Computed values

formula; symmetry; method; bulk modulus [GPa]
Cu6MgGe; P4/mmm; DFT (PBEsol); 131